Computed values

Formula; Space group; System; Functional; Result
ordered AgGe2Sb2.5As0.5; Cm; -; r²SCAN+SOC; formation energy 0.10 eV per atom
NaAgYInI6; R3; -2% biaxial strain in the (0001) plane; HSE06; calculated band gap 3.26 eV
HfPtSi; F-43m; at 5 GPa; AM05; calculated band gap 1.36 eV
SnGeO2; P4/nmm; +1% uniaxial strain along [100]; r²SCAN+rVV10; "energy relative to the unstrained cell 0.064 meV/atom; uniaxial stress, positive in tension 0.136 GPa"